First-principles data

crystal & system & functional & remark & result \\
\hline
a-In-Ga-O (cation ratio In:Ga = 2:1) & In atom (bonded to 5 O; to 6 O without the defect; 2.35 Å from the defect) at an O vacancy holding one H (charge -1; as H on metal; the missing O was bonded to 2 In and 1 Ga; nearest metals Ga at 1.9 Å, In at 2.1 Å, In at 2.3 Å, In at 3.2 Å and Ga at 3.3 Å) & HSE06 on r²SCAN geometries & such values missed their lab check, which had only other elements; a learned potential made the glass; metals trap two of the electrons, and in HSE06 such forms are almost never as stable as charge +1 & ¹¹⁵In NQCC (C_Q) 198 MHz \\
a-In-Zn-O (cation ratio In:Zn = 5:1) & In atom (bonded to 5 O at 2.06 to 2.25 Å), defect-free, melt-quenched sample 7 & r2SCAN & such values missed their lab check, which had only other elements; a learned potential made the glass & ¹¹⁵In NQCC (C_Q) -248 MHz; asymmetry parameter of the nuclear quadrupole interaction 0.89 \\